At the r2SCAN with HSE06 band edges level, oxygen on the phosphorus site (O_P) in CoP2 (cobalt diphosphide) (P2_1/c) (at (0.34, 0.63, 0.13) on a 4e lattice site) shows a transition level above valence band (+1/0) of 0.54 eV and a transition level below conduction band (+1/0) of 0.23 eV.
At the r2SCAN+rVV10 with HSE06 band edges level, a hydrogen interstitial defect (H_i) in ordered W0.5Mo0.5Se2 (Cmm2) (remark: further charges may be stable) shows a unpaired electrons (charge +1) of 0.00 and a unpaired electrons (charge 0) of 1.
At the r2SCAN+rVV10 level, AlTaS4 (P2/m) shows an exfoliation energy of 17.9 meV/Å², an exfoliation energy of 62 meV/atom, an exfoliation energy from a better stacking of 19.6 meV/Å² and a layer ionisation energy of 6.44 eV.
According to HSE06, Sc on Zr's site next to Ti on Zr's site in monoclinic ZrO2 (P21/c) has a binding energy (positive if they attract) (Sc_Zr(0) + Ti_Zr(0) → Sc_Zr–Ti_Zr(0)) of 0.08 eV, a binding energy (positive if they attract) (Sc_Zr(-1) + Ti_Zr(0) → Sc_Zr–Ti_Zr(-1)) of 0.10 eV and a binding energy (positive if they attract) (Sc_Zr(-1) + Ti_Zr(-1) → Sc_Zr–Ti_Zr(-2)) of -0.16 eV.
According to r2SCAN with HSE06 band edges, a sulfur-on-zinc antisite (S_Zn) in Zn3SeS2 (Cc) (at (0.02, 0.41, 0.01), Wyckoff 4a) has a transition level above valence band (-1/-2) of 2.01 eV and a transition level below conduction band (-1/-2) of 0.97 eV.
At the r2SCAN level, a (101)-oriented Al2MoO6 surface (P4_2/mnm) (O termination above Al, O, O and Mo) shows an outer atoms move out from slab middle (O) of 0.02 Å.
At the r2SCAN level, a (101)-oriented WNi6Ga surface (P4/mmm) (half a layer of NiGa termination above 2 Ni) shows a surface energy of 2.59 J/m2.
According to r2SCAN, a (010)-oriented Ba3(CO3)Cl4 surface (Pnma) (Cl termination above Ba and O, from the bulk band edges) has an electron affinity of 0.32 eV.
At the r2SCAN with HSE06 band edges level, phosphorus on the selenium site (P_Se) in BiIrSe (P2_13) (in the growth regime where the defect forms most readily) shows a formation energy with Fermi level in mid gap of 0.83 eV.
According to r2SCAN with HSE06 band edges, a native oxygen interstitial (O_i) in orthorhombic yttrium tungstate (Pbcn) has a transition level above valence band (+1/0) of 1.01 eV, a transition level below conduction band (+1/0) of 5.14 eV, a transition level above valence band (0/-1) of 3.43 eV, a transition level below conduction band (0/-1) of 2.73 eV, a transition level above valence band (-1/-2) of 3.88 eV and a transition level below conduction band (-1/-2) of 2.27 eV.
At the r2SCAN level, a statistically disordered mixed crystal of CaAl3.6Ga0.4O7 (C2/c) shows a mixing energy of 1.3 meV/atom, an interaction parameter of 0.043 eV per shared site, a density of 3.06 g/cm³ and a volume above Vegard's law of 0.0 %.
According to r2SCAN, a (11-20)-oriented KZnBe3F9 surface (P-6c2) (F termination above half a layer of Be2F4, F, Be and 4 F, from the bulk band edges) has an electron affinity of 3.38 eV.